{"compound": "half-Heusler HfPtGe", "space_group": "F-43m", "method": "rSCAN", "reciprocal of the direction-averaged inverse hole effective mass [mₑ]": 0.309, "GH [GPa]": 68.45, "VRH-averaged elastic modulus E [GPa]": 180.5, "elastic stiffness constant C11 [GPa]": 230.2, "elastic stiffness constant C12 [GPa]": 133.9}
{"compound": "CuNbO3", "space_group": "R-3c", "system": "uniaxially strained by -3% along [11-20]", "method": "GLLB-SC", "remark": "doubtful", "reciprocal of the direction-averaged inverse hole effective mass [mₑ]": 2.446}
{"compound": "Ga8PAs6Sb", "space_group": "Pmm2", "method": "DFT (PBE)", "reciprocal of the direction-averaged inverse hole effective mass [mₑ]": 0.078}
{"compound": "BaSrZr2O6", "space_group": "Fm-3m", "method": "LAK", "remark": "doubtful", "reciprocal of the direction-averaged inverse hole effective mass [mₑ]": 1.283}
{"compound": "AlB2N3", "space_group": "R32", "system": "under 1 GPa", "method": "r2SCAN+rVV10", "reciprocal of the direction-averaged inverse hole effective mass [mₑ]": 0.886}
{"compound": "SnPtS4", "space_group": "C2/m", "method": "DFT-LDA", "remark": "doubtful", "reciprocal of the direction-averaged inverse hole effective mass [mₑ]": 0.558}
{"compound": "K3Sb2Cl9", "space_group": "P321", "method": "r2SCAN meta-GGA", "reciprocal of the direction-averaged inverse hole effective mass [mₑ]": 0.755}
{"compound": "Lu2TaNbO8", "space_group": "C2", "method": "DFT (PBEsol)", "reciprocal of the direction-averaged inverse hole effective mass [mₑ]": 1.753}
{"compound": "GeZrO4", "space_group": "R-3m", "system": "fixed HfZrO4 cell", "method": "DFT (PBE)", "reciprocal of the direction-averaged inverse hole effective mass [mₑ]": 1.000}
{"compound": "GeSiO4", "space_group": "I-4", "system": "biaxially strained by -2.4% in the (110) plane", "method": "r2SCAN meta-GGA", "remark": "doubtful", "reciprocal of the direction-averaged inverse hole effective mass [mₑ]": 3.632}
{"compound": "Zn2InAl3O8", "space_group": "R-3m", "system": "under 12 GPa", "method": "DFT (PBE)", "reciprocal of the direction-averaged inverse hole effective mass [mₑ]": 1.832}
{"compound": "Mo2SSe3", "space_group": "P3m1", "system": "+2% biaxial strain in the (0001) plane", "method": "rSCAN", "reciprocal of the direction-averaged inverse hole effective mass [mₑ]": 0.778}